{"compound": "rhombohedral V3Zr2N5", "space_group": "R-3m, no. 166", "method": "DFT (PBE)", "lattice constant a [Å]": 3.073, "lattice constant c [Å]": 37.01, "density [g/cm³]": 6.670, "mean distance to the nearest neighbour [Å]": 2.143, "shortest distance from V to its first shell of neighbours [Å]": 2.096, "longest distance from V to its first shell of neighbours [Å]": 2.118}
{"compound": "TaCo2", "space_group": "Fd-3m", "experiment": "a = 6.72 Å (MgCu2 type (C15)); TaCo2 (α, MgZn2 type, P63/mmc): density 12.73 g/cm³ (X-ray density, X-ray diffraction)", "method": "DFT (PBEsol)", "lattice constant a [Å]": 6.636, "density [g/cm³]": 13.59, "mean distance to the nearest neighbour [Å]": 2.481, "shortest distance from Ta to its first shell of neighbours [Å]": 2.751, "longest distance from Ta to its first shell of neighbours [Å]": 2.873}